DFT-PBEsol predicts that DyPdAl2 in Cmcm has a volumetric mass density of 7.199 g/cm^3, an average nearest-neighbor distance ⟨dNN⟩ of 2.637 angstrom, a lattice constant a of 4.293 angstrom, a b of 9.979 angstrom, a unit cell dimension c of 6.954 angstrom and an average nearest-neighbor distance at the 9-coordinate Pd site of 2.733 angstrom.
LC-ωPBE predicts that hexagonal chromium disilicide (+0.75% equibiaxial strain in (0001)) has a theoretical band gap of 5.87 eV. As measured, unstrained CrSi2 (C40, P6222) has a band gap of 0.35 eV (thermal gap, resistivity and Hall effect).
DFT-r2SCAN gives PtNi2 in P-3m1, trigonal a magnetization M of 0.58 μB per atom.
rVV10 predicts that XeC2O4F2 in C2/m, monoclinic (at 3 gigapascals) has a lattice constant a of 6.033 angstrom, a b of 9.486 angstrom, a unit cell dimension c of 4.545 angstrom, a volumetric mass density of 3.294 g/cm^3, an average nearest-neighbor distance ⟨dNN⟩ of 1.465 angstrom and a minimum distance from O to its nearest neighbors of 1.171 angstrom.